Calculated properties

compound & space group & case & method & remark & result \\
\hline
α-cristobalite SiO2(101) with 4.9 single silanols per nm² & - & O atom (in a molecule with no bond to the surface; bonded to S; accepting 2 H bonds from O) of intact adsorbed MeSO3H, coverage 0.61 per nm² & r2SCAN ΔSCF on r2SCAN+rVV10 geometries & not checked against measurements & O 1s binding energy minus that of O bonded to S in gaseous CH3SO3H -0.50 eV; initial-state part of the O 1s shift (relative to O bonded to S in gaseous MeSO3H) 0.45 eV; final-state (screening) part of the O 1s shift (relative to O bonded to S in gaseous MeSO3H) -0.95 eV \\
low-density amorphous InGaZnO₄ (4.75 g/cm³) & - & 96 O atoms, defect-free, melt-quenched sample 8 & HSE06 on r2SCAN geometries & such values missed their lab check; a learned potential made the glass & average magnitude of the ¹⁷O quadrupole coupling constant C_Q over all O atoms 4.62 MHz; ¹⁷O QCC C_Q (mean magnitude over the 74 oxygen atoms coordinated to 3 metal centers) 5.09 MHz; ¹⁷O QCC C_Q (mean magnitude over the 22 oxygen atoms coordinated to 4 metal centers) 3.05 MHz \\
4H-SiC & P63mc & vanadium (V, which isn't a vacancy) on Si's site next to interstitial H, 4H polytype, charge +1, C1 but nearly Cs symmetry & RPBE at r2SCAN's lattice & - & H-C bond distance at the defect site 1.107 Å \\
AlI(ads) on Al₃Ta(110) with Al termination & - & - & rev-vdW-DF2 & this method missed its lab check; the surface itself rearranges; some starts fell apart, so it may be short-lived & energy of adsorption (negative = exothermic) -1.70 eV; formation energy relative to Al(s), HI(g) and H₂(g) -1.20 eV \\
cubic elemental rhodium (Rh) & Fm3̄m, No. 225 & isolated [100] nanowire with a diameter of 0.64 nm, made, 9-atom repeat unit & r2SCAN meta-GGA & magnetic here, unlike the bulk, perhaps spuriously; functionals differ widely on its moments & N(E_F) 1.59 states/(eV atom) \\
bare TiN(100) surface & - & N atom (bonded to 2 C and Si, and to Ti of the surface) of intact adsorbed trimethyl(pyrrolidino)silane, adsorbed at an areal density of 0.86/nm² & r2SCAN ΔSCF on r2SCAN+rVV10 geometries & not checked against measurements; the hole is probably overscreened in this small cell & core-level N 1s binding-energy shift (relative to N bonded to 2 C and Si in gaseous SiMe3(NC4H8), after adding the adsorbate-free surface's work function) -0.31 eV; final-state (screening) part of the N 1s shift (relative to N bonded to 2 C and Si in gaseous SiMe3(NC4H8), after adding the adsorbate-free surface's work function) -1.86 eV \\
freestanding (111)-oriented HfO₂ thin film 5 cation layers thick, cut from the ferroelectric orthorhombic Pca2_1 phase & - & 1 adsorbed H₂O per face in a 45 Å² cell, negative face given 1 H⁺ taken from the positive face, polar direction c & r2SCAN+rVV10 & not checked against measurements; sensitive to the arrangement of H; the k-mesh can miss a band edge & ionization energy I at the face with positive polarization charge 6.52 eV; IP on the negative side of the polarization 5.88 eV; EA of the positively polarized surface 2.08 eV; E_vac − E_CBM at the negative polar face 1.44 eV; calculated E_gap (counting any surface states) 4.44 eV \\
gaseous Sb(NH2) & - & name: amidoantimony & CCSD(T)//ωB97X-D3(BJ) & not checked against measurements & anion VDE 0.97 eV \\
Ru(0001) surface with an adatom & - & reaction RuCl2(CO)* + CO(g) → RuCl2(CO)2* at the added Ru atom (originally bonded to 3 Ru), surface area of 1.57 nm² per cell & RPBE//r2SCAN+rVV10 & not checked against measurements; a state may be metastable; its electronic state is in doubt & reaction energy of the ligand's uptake -1.72 eV \\
W(110) (clean surface) & - & reaction HfCl4 → HfCl3* + Cl* at a full inhibitor layer of isopropanol (bound by iPrOH → C3H7O* + ½ H2; 4.0 per nm²), A = 1.48 nm² per cell & optB88-vdW//r2SCAN+rVV10 & not checked against measurements; the inhibitors move aside, over an unknown barrier; the top may be a constrained point on the way into the layer & TS energy relative to separated reactants 0.51 eV; TS energy on the inhibited surface relative to that on the uninhibited surface, each at its best site 2.96 eV \\
Ir(111) with In in a quarter of its top layer & - & - & r2SCAN+rVV10 & the added element's arrangement is assumed & work function 4.89 eV \\
gas-phase dissociative electron attachment e⁻ + GeMe(OH) → GeMe⁻ + OH & - & - & CCSD(T)//ωB97X-D3(BJ) & not checked against measurements & 0 K thermochemical limit for the reaction 3.61 eV \\
the gas-phase dissociative ionization e⁻ + NbCl2 → NbCl + Cl⁺ + 2 e⁻ & - & - & PBE0-D3(BJ)//ωB97X-D3(BJ) & not checked against measurements & 0 K thermochemical limit for the reaction 17.93 eV \\
an extra Ga atom in amorphous SiO2 of ordinary density, built by bond switching & - & charge +3, Fermi level at mid-gap, mean over cells' lowest sites & HSE06 on r2SCAN geometries & not checked against measurements; the glass is a bond-switching model & E_sol (ref. free Ga atom) 3.59 eV \\
the reaction Al(Me-amd)(C2H5)* → Al(Me-amd)* + C2H5* on Al-terminated θ-CuAl2(001) & - & Me-amd: N,N'-dimethylacetamidinate & harmonic transition-state theory on r2SCAN+rVV10//rev-vdW-DF2 & the same calculation in rev-vdW-DF2 missed its lab check on barriers & log10(k_f/s⁻¹) at 200 °C 6.5; log10(k_f/s⁻¹) at 300 °C 7.5; log10(k_f/s⁻¹) at 400 °C 8.3; 300 °C reverse rate constant per site at unit coverages, log10(k/s⁻¹) 10.2 \\
bare Cu(111) slab & - & Si atom (bonded to 3 H and Cl, and to 2 Cu of the surface) of intact adsorbed SiH3Cl, adsorbed at an areal density of 1.14/nm² & PBEsol ΔSCF on r2SCAN+rVV10 geometries & its lab check passed, but had no case like this; at best metastable, as a reacted form is lower & Fermi-referenced Si 2p3/2 XPS binding energy calibrated to a single measured peak 100.77 eV \\
adsorbate-free Au(111) surface & - & ordered monolayer of the thiol C10H5F17S (R-SH → RS* + ½ H2, R = 1H,1H,2H,2H-perfluorodecyl) & r2SCAN+rVV10 on rev-vdW-DF2 geometries & not checked against measurements; without the metal adatoms that real thiolates bind; without the herringbone reconstruction; a small difference, which magnifies errors & reaction energy per additional molecule as coverage goes from 2.29 to 2.75 nm⁻² (negative if favourable) -1.4 eV; reaction energy per additional molecule as coverage goes from 2.75 to 3.43 nm⁻² (negative if favourable) -1.1 eV \\
dissociation of adsorbed cyclo[CH₂CHCHCHCHCH] into adsorbed C₆H₆ and H on the Ni(111) surface & - & - & rev-vdW-DF2 & - & stretched C-H bond length in the TS geometry (bond breaking) 1.47 Å; TS imaginary mode frequency with a frozen slab (absolute value) 962 cm⁻¹; net Bader charge on the adsorbate in the activated complex -0.34 e; zero-point vibrational energy correction to the forward reaction barrier -0.13 eV \\
amorphous multicomponent oxide with In, Ga and Zn cations in a mole ratio of 1:1:4 & - & Ga atom (bonded to 4 O at 1.81 to 1.88 Å), defect-free, melt-quenched sample 1 & LAK on r2SCAN geometries & such values missed their lab check; a learned potential made the glass & nuclear quadrupole coupling constant C_Q of ⁷¹Ga -8.0 MHz \\
zeta-diniobium pentoxide & - & C_Nb defect & r2SCAN with HSE06 band edges & this method missed its lab check & highest stable charge state 3 e; lowest thermodynamically stable charge state -1 e \\
the gas-phase dissociative electron attachment e⁻ + IrCp(CO)(PMe3) → IrCp(PMe3)⁻ + CO & - & - & PBE0-D3(BJ)//ωB97X-D3(BJ) & not checked against measurements & 0 K thermochemical limit for the reaction 2.66 eV \\
gaseous AlBr3(C2H4) & - & name: tribromo(ethylene)aluminium & binary-encounter-Bethe (BEB) theory on Hartree-Fock orbitals with an ωB97M-V threshold & not checked against measurements & electron-impact TICS at 12 eV 0.634 Å²; electron-impact TICS at 15 eV 3.50 Å²; electron-impact TICS at 20 eV 8.29 Å²; electron-impact TICS at 30 eV 14.3 Å²; electron-impact TICS at 50 eV 18.6 Å²; electron-impact TICS at 70 eV 19.0 Å² \\
β-Si₃N₄(101̄0) (4.5 NH₂/nm², 4.5 NH/nm²) & - & reacted atomic O (turned into H2NO (with NH2 from the slab, on Si)), adsorbed at an areal density of 0.76/nm² & r2SCAN on r2SCAN+rVV10 geometries & other products may be lower & ΔE_vac (adsorbate-covered minus adsorbate-free surface) -0.03 eV \\
gas-phase reaction AsH2(OSiMe3) → AsH + SiMe3(OH) & - & - & ωB97M-V//PBE0-D3(BJ) & not checked against measurements & reaction enthalpy ΔH_r at T = 298 K 131.3 kJ mol⁻¹; ΔG_rxn at 298 K and 1 bar 87 kJ mol⁻¹; ΔG_rxn at 500 K and 1 bar 56 kJ mol⁻¹; ΔG_rxn at 700 K and 1 bar 24 kJ mol⁻¹ \\
diamond cubic elemental silicon & - & (Zn_Si + Sb_Si) complex, charge 0, spin 1/2, about Cs symmetry, nucleus: Si with 4 Si at 2.36 to 2.37 Å, 2.36 Å from the atom with the most spin, mean of 2 alike & r2SCAN on HSE06 geometries & probably depends on the cell's size; the isotropic part lacks core polarization & Si-29 contact hyperfine constant -8.23 MHz; silicon-29 dipolar hyperfine coupling constant (A∥ − A_iso)/2 -4.27 MHz \\
m-zirconium(IV) oxide & - & W_Zr defect, ground-state structure at each charge state q & DD-r2SCAN & not checked against measurements & (2+/+) defect level above the top of the valence band 3.25 eV; dε(+2/+1)/dP, referenced to the VBM 9 meV/GPa; pressure derivative of the (+2/+1) level depth below the conduction-band minimum -7 meV/GPa \\
Ru/o-Hf₀.₅Zr₀.₅O₂/Ru stack in short circuit ((111)-oriented Pca2_1 film, (0001)-oriented metal) & - & cation-ordered monodomain film of 6 cation layers, hcp Ru strained to the film lattice, sharp interfaces, P relative to cubic fluorite, top interface with 1/2 excess H per terminal cation, P toward the bottom electrode & PBEsol on r2SCAN+rVV10 geometries & the same calculation in HSE06 missed its lab check & Schottky barrier for electrons Φ_Bn (P away from the contact) 1.60 eV; n-type SBH (polarization into the interface) 1.74 eV; hole Schottky barrier height with polarization pointing away from the interface 2.41 eV; hole Schottky barrier height with polarization pointing toward the interface 2.27 eV \\
InGaZnO₄:Sn (R3m, 11.1% substitution on the Zn site, [Sn] = 1.4×10²¹ cm⁻³) & - & layered Ga/Zn ordering, periodically repeated neutral impurities, r2SCAN lattice of the pure host crystal, spin-orbit coupling not included & HSE06 on r2SCAN geometries & not checked against measurements; its carriers just fill a band of the ordered array, and might be free in a random alloy & calculated doping-induced change in the separation of the host-like conduction and valence band edges -0.452 eV; calculated doped-supercell band gap (filled to empty bands, sampled k-points) 0.693 eV \\
wurtzite AlN co-doped with Zn (8.33% of cation sites) and Hf (8.33% of cation sites) & - & (0001)-oriented film at -3% biaxial strain, single Al₄₀Zn₄Hf₄N₄₈ special quasirandom structure & DFT-LDA & not checked against measurements & unit-cell parameter a 3.049 Å; cell length c 5.080 Å \\
Hf3Ni4Ge4 & Immm & r2SCAN structure, axes a < b < c & LAK + Boltzmann transport with a constant mean free path & not checked against measurements & transverse orbital magnetoresistance Δρ/ρ at Bλ = 100 T nm (averaged over three axes) 2.1 %; transverse orbital magnetoresistance Δρ/ρ at Bλ = 1000 T nm (averaged over three axes) 66 %; longitudinal orbital MR (three-axis average, field × mean free path = 100 T nm) 0.59 %; longitudinal orbital MR (three-axis average, field × mean free path = 1000 T nm) 11 % \\
AlN(0001) with a full mixed monolayer on the first-layer Al atoms (75% OH, 25% H₂O) & - & band of the scissor of OH2 bonded to Al (the higher in wavenumber of 2 such; one mode per cell), in-plane cell area of 1.0 nm² & DFT (PBEsol) & not checked against measurements; the slab has an unscreened polarization field & out-of-plane IR intensity per cell 11 km/mol \\
cubic SiGe & F4̄3m, No. 216 & Si primary knock-on atom (PKA), E_recoil = 22.6 eV, single run, T = 0 K, N = 144 atoms, CN = 4 (Ge), PKA direction [1 1 0.17], 28° off the PKA→Ge bond vector, impact parameter b = 0.5 Å to Si 3.9 Å ahead & r2SCAN meta-GGA & not checked against measurements & stored energy of the relaxed damage 2.96 eV \\